Simulation summary

According to DD-r2SCANH, Ta$_4$Pt$_4$AlIn$_3$ (P$\bar{4}$3m) has a computed band gap of 1.37 eV.
According to DFT-PBEsol, Pb2Ge8SeS3Te6 (Cm) has a cell volume per atom of 24.9 Å³ per atom.
According to DFT-PBEsol, SrGeF (C2/m) has a computed band gap of 0.55 eV.
At the rigid-ion Morse (force field) level, tetragonal BaTiO$_3$ (P4mm) (remark: doubtful) shows a v$_L$ (polycrystal) of 6.807 km/s, a transverse sound velocity v$_t$ of the polycrystalline aggregate of 3.812 km/s and a Debye temperature from elastic constants of 539.7 K. When it is measured, the longitudinal speed of sound is 5.5 km/s and the transverse speed of sound is 3.16 km/s (ceramic, poled, 90° cut to poling axis).
At the HSE06+D3 level, a two-dimensional crystal of PtOF$_2$ (Pca2$_1$) (layer number N = 1) shows a computed lowest direct band-gap energy E$_{dir}$ of 2.452 eV.
At the r2SCAN+SOC level, the neutral Te vacancy (site 1 of 5) in Pb$_5$Sn$_3$Te$_8$ (Cmmm) (pure-element reservoirs, 32-atom supercell) (remark: doubtful: it includes the strain energy of another functional's geometry) shows a ΔE$_f$ of 1.79 eV.
At the r2SCAN+SOC level, the (110) surface of HfZrAuAg (P4mm) (12.2 Å film) shows a DOS near E$_F$ (about ±0.2 eV) of 0.612 states/eV per atom.
At the DFT (r2SCAN) level, Y$_2$Fe$_3$RuAs$_2$P$_2$ (C2) shows a DOS near E$_F$ (about ±0.4 eV) of 0.443 states/eV per atom and a formation energy referenced to the I4mm phases of YRu$_2$AsP and YFe$_2$AsP of 16.88 meV/atom.
According to DFT (LDA), the (101) facet of CaTaGe (P4/nmm) (3.6 Å thick layer) has a work function Φ of 2.79 eV.
At the SOGGA11 level, Ba$_4$NiSbO$_8$ (Cmmm) shows a maximum spin magnetic moment on a single atom of 0.816 μB.
According to hybrid DFT (HSE06), Cd$_2$HgTe$_3$ (Pmn2$_1$) has a cell length a of 4.648 angstrom, a unit-cell parameter b of 13.93 angstrom, a lattice parameter c of 6.553 angstrom, a theoretical density of 6.328 g/cm³, a mean distance to the closest neighbouring atom of 2.841 angstrom and a shortest nearest-neighbor distance of 2.840 angstrom.
According to EAM (force field), CuNiAl$_{12}$ (R$\bar{3}$) has a cell volume per atom of 15.9 Å³ per atom.
At the hybrid DFT (HSE06) level, a neutral Ti vacancy in LaYTiO5 (P1) (32-atom cell, from the pure elements) shows a ΔE$_f$ of 16.12 eV.
At the MS0 level, the neutral W vacancy (site 2 of 5) in Ta$_2$W$_5$MoN$_8$ (P1) (supercell of 32 atoms) shows a DOS near E$_F$ (about ±0.4 eV) of 0.354 states/eV per atom.
At the HSE06@PBE level, the (110) facet of LaSO (Cmce) (10.7 Å thick layer) shows an electron affinity (EA) of 1.33 eV.
According to hybrid DFT (HSE06), MgZn$_2$Te$_3$ (Cmc2$_1$) has a cell length a of 4.405 angstrom, a unit-cell parameter b of 23.03 angstrom, a lattice parameter c of 7.235 angstrom, a theoretical density of 4.867 g/cm³, a mean distance to the closest neighbouring atom of 2.682 angstrom and a shortest nearest-neighbor distance of 2.661 angstrom.